Calculated properties

The (0 0 1) surface plane of Pt2Cu (Pnma, orthorhombic) (4.1 Å film) was studied in HSE06 hybrid DFT, where its density of states within about 0.2 eV of the Fermi level equals 0.803 states/eV per atom. The (0 1 0) surface plane of CaNi2P4 (Fddd, orthorhombic) (9.2 Å film) was studied in HSE06 hybrid DFT, where its density of states within about 0.2 eV of the Fermi level equals 0.278 states/eV per atom. Within mBEEF, the (10-10) surface plane of La2Zn3Al6 (P-62m, hexagonal) (13.4 Å film) is found to have a density of states within about 0.2 eV of the Fermi level of 0.490 states/eV per atom. Within PBEsol+SOC, the (1 1 0) surface plane of FePdNi4 (C2/m, monoclinic) (6.4 Å film) is found to have a density of states within about 0.2 eV of the Fermi level of 1.274 states/eV per atom, a largest spin moment on one atom of 2.903 μB and a largest orbital moment on one atom, in size of 0.087 μB. The (1 1 0) surface plane of VSnO4 (I4_1md, tetragonal) (6.9 Å film) was studied in GAM, where its density of states within about 0.2 eV of the Fermi level equals 0.238 states/eV per atom, its spin polarisation near the Fermi level equals 68.06 % and its largest spin moment on one atom equals 1.600 μB. Within BEEF-vdW, the (10-10) surface of MgSn5 (P-62m) (9.8 Å film) is found to have a density of states within about 0.2 eV of the Fermi level of 0.498 states/eV per atom. The (10-10) surface plane of Mg5Zn (R32, rhombohedral) (9.2 Å film) was studied in r2SCAN meta-GGA, where its density of states within about 0.2 eV of the Fermi level equals 0.415 states/eV per atom. Within r2SCAN meta-GGA, a (010) film of NiCu2Al2 (about 7 Å thick ({001} on the underlying tetragonal axes), with Sn for the outermost Al) (remark: doubtful) is found to have a density of states within about 0.2 eV of the Fermi level of 0.421 states/eV per atom. Within r2SCAN meta-GGA, a (0001) film of Ni2AgIn2 (about 10 Å thick (on the ordered crystal's own axes), with Bi for the outermost In) is found to have a density of states within about 0.2 eV of the Fermi level of 0.503 states/eV per atom. HfZr4Zn (P4/mmm, tetragonal) was studied in DFT (PBEsol), where its density of states within about 0.2 eV of the Fermi level equals 1.209 states/eV per atom. Within DFT (PBEsol), the (11-20) surface plane of Hf4InC2As (P-6m2, hexagonal) (6.7 Å film) is found to have a density of states within about 0.2 eV of the Fermi level of 0.558 states/eV per atom. MnSnSe4 (C2/m) was studied in HSE06 hybrid DFT, where its density of states within about 0.2 eV of the Fermi level equals 0.089 states/eV per atom, its spin polarisation near the Fermi level equals 82.37 % and its largest spin moment on one atom equals 3.812 μB. Within r2SCAN meta-GGA, the (1 0 0) surface plane of Sr2Cu2Zn (Immm, orthorhombic) (8.5 Å film) is found to have a density of states within about 0.2 eV of the Fermi level of 0.616 states/eV per atom. MoCo3Ni4 (I4/mmm, tetragonal) was studied in r2SCAN meta-GGA, where its density of states within about 0.2 eV of the Fermi level equals 0.764 states/eV per atom, its spin polarisation near the Fermi level equals -40.71 % and its largest spin moment on one atom equals 2.066 μB. Within v2-sregTM, the (111) surface of Zr3Sn (Pm-3m) (15.3 Å film) is found to have a density of states within about 0.2 eV of the Fermi level of 1.198 states/eV per atom. Within r2SCAN meta-GGA, a (110) film of TiPt (about 8 Å thick, with Au for the outermost Pt) is found to have a density of states within about 0.2 eV of the Fermi level of 0.879 states/eV per atom. The (1 1 0) surface plane of PtNiAl2 (Fm-3m, cubic) (10.5 Å film) was studied in vdW-DF-cx, where its density of states within about 0.2 eV of the Fermi level equals 0.460 states/eV per atom. Within DFT (PBEsol), a (001) thin film of IrPt (about 8 Å thick, with Rh for the outermost Ir) is found to have a density of states within about 0.2 eV of the Fermi level of 1.347 states/eV per atom. Within r2SCAN+rVV10, the (10-10) surface of MgCu3Ga2 (P63/mmc) (10.8 Å film) is found to have a density of states within about 0.2 eV of the Fermi level of 0.292 states/eV per atom. Within N12-SX, the (11-20) surface plane of BaAgBi (P-6m2, hexagonal) (12.2 Å film) is found to have a density of states within about 0.2 eV of the Fermi level of 0.070 states/eV per atom. Within DFT (PBEsol), the (11-20) surface of SrRhAs (P63/mmc) (4.2 Å film) is found to have a density of states within about 0.2 eV of the Fermi level of 0.999 states/eV per atom. Within DFT (PBEsol), the (0 0 1) surface plane of Ti2Ta2Nb2C3 (C2/m, monoclinic) (21.7 Å film) is found to have a density of states within about 0.2 eV of the Fermi level of 0.602 states/eV per atom. Within HSE06 hybrid DFT, the (100) surface of MgPd5Zn2 (I4/mmm) (6.1 Å film) (remark: doubtful) is found to have a density of states within about 0.2 eV of the Fermi level of 0.216 states/eV per atom. The (1 0 0) surface plane of Zr3Ni (Cmcm, orthorhombic) (8.0 Å film) was studied in HSEsol, where its density of states within about 0.2 eV of the Fermi level equals 0.687 states/eV per atom. The (1 0 0) surface plane of SrMgTiPt2 (I-4m2, tetragonal) (6.4 Å film) was studied in r2SCAN+SOC, where its density of states within about 0.2 eV of the Fermi level equals 0.712 states/eV per atom. Within r2SCAN+rVV10, the (11-20) surface plane of NiCu4Al2 (R3m, rhombohedral) (4.0 Å film) is found to have a density of states within about 0.2 eV of the Fermi level of 0.658 states/eV per atom. The (1 1 0) surface plane of NbCo2Cu (Fm-3m, cubic) (8.2 Å film) was studied in HSE06 hybrid DFT, where its density of states within about 0.2 eV of the Fermi level equals 0.511 states/eV per atom. Within AM05, Mg2LaInSi (I4mm, tetragonal) is found to have a density of states within about 0.2 eV of the Fermi level of 0.549 states/eV per atom. Within r2SCAN meta-GGA, MnAu2Ag6 (C2/m) is found to have a density of states within about 0.2 eV of the Fermi level of 0.299 states/eV per atom, a spin polarisation near the Fermi level of -14.54 % and a largest spin moment on one atom of 4.411 μB. Within DFT (PBEsol), the (1 0 0) surface plane of PdAu2Al6 (Immm, orthorhombic) (4.2 Å film) is found to have a density of states within about 0.2 eV of the Fermi level of 0.562 states/eV per atom. Within r2SCAN meta-GGA, the (11-20) surface of TiVC2 (P63/mmc) (6.0 Å film) (remark: doubtful: the cells may be in different spin or electronic states, so their differences needn't come from the stated change) is found to have a density of states within about 0.2 eV of the Fermi level of 0.659 states/eV per atom. Within r2SCAN meta-GGA, a (110) thin film of YScAgCu (about 10 Å thick, with La for the outermost Y) is found to have a density of states within about 0.2 eV of the Fermi level of 0.831 states/eV per atom.